Calculated properties

| Formula | Space group | Functional | Computed energy gap [eV] |
|---|---|---|---|
| orthorhombic Au4Ti | Immm | HSE06 hybrid DFT | 0.00 |
| monoclinic AuSb3S | P21/m | HSE06 hybrid DFT | 0.00 |
| monoclinic CeBa2NaS4 | P2/m | HSE06 hybrid DFT | 2.42 |
| FrBeF3 | Pnma | HSE06 hybrid DFT | 8.23 |
| Sc5Mg4Zr | P4/mmm | r2SCAN meta-GGA | 0.00 |
| orthorhombic Au2CaSiTe4 | I222 | HSE06 hybrid DFT | 1.04 |
| TlLaS2 | R-3m | HSE06 hybrid DFT | 2.58 |
| orthorhombic Am4O4S3 | Amm2 | HSE06 hybrid DFT | 1.57 |
| monoclinic Zn3CuV | C2/m | r2SCAN meta-GGA | 0.00 |
| Y3Sc4Ga4 | Immm | r2SCAN meta-GGA | 0.00 |
| cubic AlRuCrTi | F-43m | r2SCAN meta-GGA | 0.17 |
| tetragonal RhCaAs | I41md | r2SCAN meta-GGA | 0.00 |
| monoclinic PdAcCsO3 | C2/m | HSE06 hybrid DFT | 1.89 |
| orthorhombic CuTaSi | Pnma | r2SCAN meta-GGA | 0.00 |
| Sr4TlSb3O | I4/mcm | r2SCAN+rVV10 | 0.00 |
| orthorhombic ordered ZrI0.5Br2.5 | Amm2 | HSE06 hybrid DFT | 0.84 |
| Tl2UF7 | C2/c | r2SCAN+U | 2.11 |
| orthorhombic Nb2MnSrN4 | Cmcm | HSE06 hybrid DFT | 0.00 |
| tetragonal SnCaSb2 | I4/mcm | HSE06 hybrid DFT | 0.00 |
| tetragonal CoYSiN | P4/nmm | r2SCAN meta-GGA | 0.00 |
| tetragonal Zn5AgPd2 | I4/mmm | r2SCAN meta-GGA | 0.00 |
| Te2S3Cl | P-1 | HSE06 hybrid DFT | 1.69 |
| monoclinic Ti6Sr2O11N2 | Cm | HSE06 hybrid DFT | 3.17 |
| K2TlTaO4 | Fmm2 | HSE06 hybrid DFT | 4.03 |